r²SCAN+rVV10 run on Mn2Te2Se in C2/m finished: net moment = 0.00 μB/atom